Simulation summary

DFT-r2SCAN predicts that a Si dangling bond (backed by two Si and one Ge, a model of the Pb1 centre) with added S near the interface of SiO2 on biaxially strained Si0.75Ge0.25(001) (in-plane lattice constant of Si) (distance from interface 1 into the Si0.75Ge0.25: 1.0 Å) (remark: one site in one model; shallow levels aren't counted; a lower structure may be missing; the passivant also bonds to other atoms; its rebonding leaves an atom further out short of a bond; its depth differs with its charge) has a stable charge with the Fermi level at the VBM of Si0.75Ge0.25 of 0.00 e and a stable charge with the Fermi level at the CBM of Si0.75Ge0.25 of -1 e.